First-principles data

Formula & Symmetry & System & Functional & Volume [Å³ per atom] \\
\hline
AlO(NO3) & Pbca & - & r2SCAN+rVV10 & 11 \\
BaHfWO6 & Pnma & - & r²SCAN & 16 \\
AuIrO4 & P21/c & - & r2SCAN+rVV10 & 11 \\
MnAuSi2 & Pmm2 & - & r²SCAN & 16 \\
Ca5LaCo6N6 & P21/m & - & r²SCAN & 15 \\
Ni3Pd11Sb2 & Pmmn & - & r²SCAN & 15 \\
Rb3Na2SiP3 & P21/c & - & LAK & 27 \\
ZrNbMoN5 & P21 & - & r²SCAN & 13 \\
Lu12VMo4ReFe18 & P-3m1 & - & r²SCAN & 16 \\
1T-zirconium disulphide & P-3m1 & - & r2SCAN+rVV10 & 23 \\
ordered Mg0.5Zn2.5Ir & I4mm & - & r²SCAN & 14 \\
CoGaSn2Sb3 & Cm & - & r2SCAN+rVV10 & 25 \\
AlNbMoO7 & C2/m & non-spin-polarized & r2SCAN+rVV10 & 13 \\
CrCoIrPdPtZn3 & P4mm & - & r²SCAN & 13 \\
NbAuSn2 & Pmma & - & r²SCAN & 23 \\
IrAg & R-3m & - & r²SCAN & 16 \\